Computed values

When the reaction of W(NH₂)₂Br₃ with NH₃ to form W(NH₂)₃Br₂ and HBr in the gas phase is calculated with ωB97X-D3(BJ), the d(W-Br) for the reacting bond of reactant 1 is 2.46 Å, the MBO of the reacting W–Br bond in reactant 1 is 0.98, the q_Hirshfeld(W) in the first reactant is 0.51 e, the length of the hydrogen–nitrogen bond that reacts in the second reactant is 1.01 Å and the Mayer bond order (MBO) of the reactive H–N bond in the second reactant is 1.00. We ran ωB97X-D3(BJ) on the prereaction complex for the ligand exchange WBr₅(g) + TiCl₄(g) → WBr₄Cl(g) + TiBrCl₃(g) (doublet state) and found that its W-Br internuclear distance for the bond broken in going from reactants to products is 2.39 Å, its Mayer bond index of the W-Br bond that the reaction cleaves is 1.16, its Ti-Cl internuclear distance for the bond broken in going from reactants to products is 2.16 Å, its Mayer bond index of the Ti-Cl bond that the reaction cleaves is 1.18, its tungsten–chlorine distance for the bond that the reaction forms is 4.16 Å and its W-Cl MBO (bond formed on reaction) is 0.00.